Simulation summary

Q: What does rev-vdW-DF2//r2SCAN+rVV10 give for the reaction Hf(MeCp)2Me(OMe) → Hf(MeCp)2(OMe)* + Me* (Hf(MeCp)2Me(OMe) = methoxo(methyl)bis(methylcyclopentadienyl)hafnium) at a full inhibitor layer of (dimethylamino)trimethylsilane (bound by SiMe3(NMe2) → SiC5H14N* + ½ H2; 2.0 per nm²) on bare W(110) (1.48 nm² cell) (remark: not checked against measurements; an unconfirmed saddle; the inhibitors move aside, over an unknown barrier)?
A: The transition-state energy (relative to the separated reactants) is 1.41 eV, the activation barrier (from the adsorbed state) is 1.94 eV and the shift of the transition-state energy by the inhibitor (inhibited less uninhibited surface, each at its best site) is 3.95 eV.